First-principles data

TM predicts that a (100)-oriented surface of Mg4RhNi (space group I422) (6.2 Å film) has a calculated energy band gap of 0.00 eV.

DFT-HSE06 predicts that the (100) surface of Au3Ag7 (space group C2/m) (7.9 Å film) has a calculated energy band gap of 0.00 eV.

HSE12 gives the (110) surface of Zr5TiZn4 (space group P4/mmm) (6.9 Å film) a calculated energy band gap of 0.00 eV.

DFT-HSE06 gives Na2UO4 (space group Pbam) a calculated energy band gap of 3.89 eV.

HSE06+D3(BJ) predicts that a sheet of AgBrCl (space group Cm) (2 layers) has a calculated energy band gap of 0.00 eV.

DFT-PBEsol gives ordered In0.25Al0.75As (space group P1) a calculated energy band gap of 1.17 eV.

DFT-HSE06 predicts that a (11-20)-oriented surface of ordered Sn0.2Ge0.8S0.6Te0.4 (space group R3m) (4.0 Å film) has a calculated energy band gap of 1.64 eV.

vdW-DF2 predicts that FrScSe2 (space group P6_3/mmc) has a calculated energy band gap of 1.36 eV.

DFT-r2SCAN predicts that ordered BAl1.5In1.5Sb2As2 (space group C2) has a calculated energy band gap of 0.00 eV.

r2SCAN0 gives ordered ZrS0.5Se1.5 (space group Pmn2_1) a calculated energy band gap of 2.11 eV.

DFT-HSE06 gives a (0001) surface slab of Rh (about 13 Å thick, with Pd for the outermost Rh) a calculated energy band gap of 0.00 eV.

PBEsol+D3 gives a two-dimensional structure of ordered BiSbTe0.5Se2.5 a calculated energy band gap of 0.61 eV.

HSEsol gives the (10-11) surface of Ti2Ta (space group P6/mmm) (4.5 Å film) a calculated energy band gap of 0.00 eV.

DFT-HSE06 gives a (110)-oriented surface of RuPdP (space group F-43m) (5.9 Å film) a calculated energy band gap of 0.00 eV.

DFT-HSE06 gives a (110)-oriented surface of Mo3Cr4 (space group I4/mmm) (10.5 Å film) a calculated energy band gap of 0.00 eV.

optB88-vdW gives ZrRuAl (space group Cmcm) a calculated energy band gap of 0.00 eV.